First-principles data

We ran CHGNet 0.3.0 (machine-learned potential) on Zr5Ru3 (P4/mmm) (-2.25% uniaxial strain along [110], other dimensions held) (remark: without LO-TO splitting) and found that its highest optical phonon frequency at Γ is 172 1/cm.
When MgIr3 (Imm2) is calculated with HSEsol (remark: without LO-TO splitting), the highest optical phonon frequency at Γ is 353 1/cm.
When pyrite-type MgSe2 is calculated with LDA (remark: without LO-TO splitting), the highest optical phonon frequency at Γ is 268 1/cm.
We ran N12 on In3Al3NP5 (P3m1) (at 1.5 GPa) (remark: without LO-TO splitting) and found that its highest optical phonon frequency at Γ is 528 1/cm.
When InGa3P2As2 (P3m1) (at 1 gigapascals) is calculated with r2SCAN (remark: without LO-TO splitting), the highest optical phonon frequency at Γ is 376 1/cm.
We ran r2SCAN on CaMgAgAuGa (C2221) (remark: without LO-TO splitting) and found that its highest optical phonon frequency at Γ is 259 1/cm.
We ran r2SCAN+D3(BJ)-ATM on NaLi2SbBr6 (R-3) (remark: without LO-TO splitting) and found that its highest optical phonon frequency at Γ is 269 1/cm.
When In4NPAs2 (R3m) is calculated with r2SCAN (remark: without LO-TO splitting), the highest optical phonon frequency at Γ is 504 1/cm.